Ni2TaAl in Fm-3m, (110) surface / learned potential, on a structure that it relaxed and DFT didn't / adsorption energy of atomic chlorine with the structure optimized and evaluated by a machine-learning potential: -2.31 eV / OH adsorption energy from relaxation with a machine-learned potential: -1.57 eV / adsorption energy difference E_ads(Cl) − E_ads(OH) from MLIP relaxations: -0.73 eV
CsCl-type CoHf, (110) slab / PET-MAD, on a structure that it relaxed and DFT didn't / adsorption energy of atomic chlorine with the structure optimized and evaluated by a machine-learning potential: -2.35 eV / OH adsorption energy from relaxation with a machine-learned potential: -2.14 eV / adsorption energy difference E_ads(Cl) − E_ads(OH) from MLIP relaxations: -0.20 eV